Simulation summary

- AgTa2O6 [P4/mmm]: r2SCAN number of electrons in occupied 4d states per Ag atom 9.8, normalized first moment of the occupied Ag 4d projected density of states about EF -1.65 eV, number of electrons in occupied 5d states per Ta atom 2.3, normalized first moment of the occupied Ta 5d projected density of states about EF -4.09 eV, number of electrons in occupied 2p states per O atom 4.9, normalized first moment of the occupied O 2p projected density of states about EF -2.66 eV
- BaRh2Ge2 [P21/c]: r2SCAN number of electrons in occupied 4p states per Ge atom 2.9, normalized first moment of the occupied Ge 4p projected density of states about EF -3.23 eV
- Tl2SmDyS4 [P2/m]: r²SCAN+rVV10 number of electrons in occupied 6s states per Tl atom 1.9, occupied Tl 6s band centre relative to the VBM -4.57 eV, number of electrons in occupied 6p states per Tl atom 0.9, number of electrons in occupied 5d states per Sm atom 1.8, number of electrons in occupied 5d states per Dy atom 1.8, number of electrons in occupied 3p states per S atom 4.7
- Ag2TeF6 [P42/mnm]: r2SCAN number of electrons in occupied 4d states per Ag atom 9.9, occupied Ag 4d band centre relative to the VBM -1.30 eV, number of electrons in occupied 5s states per Te atom 1.8, occupied Te 5s band centre relative to the VBM -8.96 eV, number of electrons in occupied 5p states per Te atom 1.4, occupied Te 5p band centre relative to the VBM -6.99 eV
- WIr8 [I4/mmm]: r2SCAN number of electrons in occupied 5d states per W atom 4.8, normalized first moment of the occupied W 5d projected density of states about EF -3.93 eV, number of electrons in occupied 5d states per Ir atom 7.8, normalized first moment of the occupied Ir 5d projected density of states about EF -3.78 eV
- FrYZnSe3 [Cmcm]: r²SCAN+rVV10 number of electrons in occupied 4d states per Y atom 1.8, number of electrons in occupied 3d states per Zn atom 10, occupied Zn 3d band centre relative to the VBM -6.35 eV, number of electrons in occupied 4p states per Se atom 5.0, occupied Se 4p band centre relative to the VBM -1.74 eV
- Y2W2O7(TeO3)2 [P-1]: r2SCAN number of electrons in occupied 5p states per Te atom 1.9, occupied Te 5p band centre relative to the VBM -4.05 eV, number of electrons in occupied 2p states per O atom 4.9, occupied O 2p band centre relative to the VBM -2.60 eV
- Zn2NiMn3O8 [C2/m]: r²SCAN+U number of electrons in occupied 2p states per O atom 5.2, occupied O 2p band centre relative to the VBM -4.53 eV
- SrAgIn2 [R-3m]: r2SCAN number of electrons in occupied 4d states per Ag atom 9.8, normalized first moment of the occupied Ag 4d projected density of states about EF -5.00 eV, number of electrons in occupied 5s states per In atom 1.4, normalized first moment of the occupied In 5s projected density of states about EF -5.14 eV, number of electrons in occupied 5p states per In atom 2.5, normalized first moment of the occupied In 5p projected density of states about EF -1.97 eV
- Sr8MgPd2 [C2/m]: r2SCAN number of electrons in occupied 4d states per Pd atom 9.7, normalized first moment of the occupied Pd 4d projected density of states about EF -2.75 eV
- half-Heusler HfCoSb [F-43m]: r2SCAN number of electrons in occupied 5d states per Hf atom 3.2, occupied Hf 5d band centre relative to the VBM -2.04 eV, number of electrons in occupied 3d states per Co atom 8.1, occupied Co 3d band centre relative to the VBM -1.15 eV, number of electrons in occupied 5s states per Sb atom 1.4, occupied Sb 5s band centre relative to the VBM -9.97 eV
- Cs2(O2)Br [C2/m]: r²SCAN+rVV10 number of electrons in occupied 5p states per Cs atom 6.0, occupied Cs 5p band centre relative to the VBM -8.08 eV, number of electrons in occupied 4p states per Br atom 5.8, occupied Br 4p band centre relative to the VBM -2.03 eV, number of electrons in occupied 2p states per O atom 4.3, occupied O 2p band centre relative to the VBM -4.23 eV
- Sr2InSe4 [P-1]: r²SCAN+rVV10 number of electrons in occupied 5s states per In atom 1.0, occupied In 5s band centre relative to the VBM -6.20 eV, number of electrons in occupied 5p states per In atom 1.7, number of electrons in occupied 4p states per Se atom 4.9, occupied Se 4p band centre relative to the VBM -1.95 eV
- C10H8ClMnN3O2 [P-1]: r²SCAN+rVV10 number of electrons in occupied 3d states per Mn atom 5.2, occupied Mn 3d band centre relative to the VBM -1.86 eV, number of electrons in occupied 2p states per C atom 2.5, occupied C 2p band centre relative to the VBM -5.84 eV, number of electrons in occupied 2p states per O atom 4.7, occupied O 2p band centre relative to the VBM -4.19 eV
- MnCu6Zn5 [Immm]: r2SCAN number of electrons in occupied 3d states per Mn atom 5.6, normalized first moment of the occupied Mn 3d projected density of states about EF -3.39 eV, number of electrons in occupied 3d states per Cu atom 9.8, normalized first moment of the occupied Cu 3d projected density of states about EF -3.44 eV, number of electrons in occupied 3d states per Zn atom 10, normalized first moment of the occupied Zn 3d projected density of states about EF -7.72 eV
- LiTcO4·3H2O [P63mc]: r²SCAN+rVV10 number of electrons in occupied 4d states per Tc atom 4.2, occupied Tc 4d band centre relative to the VBM -4.06 eV, number of electrons in occupied 2p states per O atom 4.8, occupied O 2p band centre relative to the VBM -2.17 eV, number of electrons in occupied 1s states per H atom 0.3, occupied H 1s band centre relative to the VBM -6.00 eV
- InSb2Se4Br [C2/m]: r²SCAN+rVV10 number of electrons in occupied 5s states per In atom 1.0, occupied In 5s band centre relative to the VBM -5.81 eV, number of electrons in occupied 5p states per In atom 1.6, number of electrons in occupied 5s states per Sb atom 1.9, occupied Sb 5s band centre relative to the VBM -8.21 eV, number of electrons in occupied 5p states per Sb atom 2.5
- NaLa2IrO6 [P21/c]: r2SCAN number of electrons in occupied 5d states per La atom 1.1, occupied La 5d band centre relative to the VBM -3.75 eV, number of electrons in occupied 4f states per La atom 0.2, occupied La 4f band centre relative to the VBM -2.74 eV, number of electrons in occupied 5d states per Ir atom 6.3, occupied Ir 5d band centre relative to the VBM -4.47 eV
- RbAgPbCl4 [P21/m]: r²SCAN+rVV10 number of electrons in occupied 6p states per Pb atom 1.3, number of electrons in occupied 3p states per Cl atom 5.6, occupied Cl 3p band centre relative to the VBM -2.05 eV
- Cu3Au4Ga2 [C2/m]: r2SCAN number of electrons in occupied 4p states per Ga atom 2.6, normalized first moment of the occupied Ga 4p projected density of states about EF -4.32 eV
- V8Al4C3N [P-3m1]: r2SCAN number of electrons in occupied 2p states per N atom 4.1, normalized first moment of the occupied N 2p projected density of states about EF -6.62 eV
- CaRh4Bi12 [Im-3]: r²SCAN+rVV10 number of electrons in occupied 4d states per Rh atom 8.4, normalized first moment of the occupied Rh 4d projected density of states about EF -2.79 eV, number of electrons in occupied 6s states per Bi atom 1.8, normalized first moment of the occupied Bi 6s projected density of states about EF -11.17 eV, number of electrons in occupied 6p states per Bi atom 3.2, normalized first moment of the occupied Bi 6p projected density of states about EF -3.06 eV
- C8H13N3O5 [P21]: r²SCAN+rVV10 number of electrons in occupied 2p states per N atom 3.4, occupied N 2p band centre relative to the VBM -5.61 eV
- Na4Ce3PuS8 [R-3m]: r2SCAN number of electrons in occupied 5d states per Ce atom 1.7, number of electrons in occupied 4f states per Ce atom 1.2, occupied Ce 4f band centre relative to the VBM -0.31 eV, number of electrons in occupied 6d states per Pu atom 2.0, number of electrons in occupied 5f states per Pu atom 5.3, occupied Pu 5f band centre relative to the VBM -1.22 eV
- Hf(HPO3)2 [P-3]: r²SCAN+rVV10 number of electrons in occupied 2p states per O atom 5.0, occupied O 2p band centre relative to the VBM -2.59 eV
- LaPdAl [Pnma]: r2SCAN number of electrons in occupied 5d states per La atom 2.2, normalized first moment of the occupied La 5d projected density of states about EF -2.43 eV, number of electrons in occupied 4f states per La atom 0.2, normalized first moment of the occupied La 4f projected density of states about EF -2.08 eV, number of electrons in occupied 4d states per Pd atom 9.2, normalized first moment of the occupied Pd 4d projected density of states about EF -3.75 eV
- K2AgUCl8 [P2/m]: r²SCAN+U number of electrons in occupied 3p states per K atom 6.0, occupied K 3p band centre relative to the VBM -12.42 eV, number of electrons in occupied 4d states per Ag atom 9.8, occupied Ag 4d band centre relative to the VBM -1.53 eV, number of electrons in occupied 6d states per U atom 2.4, number of electrons in occupied 5f states per U atom 2.6
- La6PtTe5 [C2/m]: r²SCAN+rVV10 number of electrons in occupied 5s states per Te atom 1.6, normalized first moment of the occupied Te 5s projected density of states about EF -11.97 eV, number of electrons in occupied 5p states per Te atom 4.4, normalized first moment of the occupied Te 5p projected density of states about EF -3.68 eV
- Hf2RhIrGe2 [Pmc21]: r2SCAN number of electrons in occupied 4s states per Ge atom 1.3, normalized first moment of the occupied Ge 4s projected density of states about EF -9.96 eV, number of electrons in occupied 4p states per Ge atom 3.0, normalized first moment of the occupied Ge 4p projected density of states about EF -4.10 eV
- Sr6Ag2NS [P21/c]: r²SCAN+rVV10 number of electrons in occupied 4d states per Ag atom 9.9, normalized first moment of the occupied Ag 4d projected density of states about EF -4.78 eV, number of electrons in occupied 2p states per N atom 4.9, normalized first moment of the occupied N 2p projected density of states about EF -1.98 eV, number of electrons in occupied 3p states per S atom 5.4, normalized first moment of the occupied S 3p projected density of states about EF -3.83 eV
- Ti6CuGa5 [Cmmm]: r2SCAN number of electrons in occupied 3d states per Ti atom 3.0, normalized first moment of the occupied Ti 3d projected density of states about EF -1.56 eV, number of electrons in occupied 3d states per Cu atom 9.6, normalized first moment of the occupied Cu 3d projected density of states about EF -3.37 eV, number of electrons in occupied 4s states per Ga atom 1.1, normalized first moment of the occupied Ga 4s projected density of states about EF -6.95 eV
- Mn2B3 [Cmcm]: r2SCAN number of electrons in occupied 3d states per Mn atom 5.7, normalized first moment of the occupied Mn 3d projected density of states about EF -3.04 eV, number of electrons in occupied 2p states per B atom 2.7, normalized first moment of the occupied B 2p projected density of states about EF -5.73 eV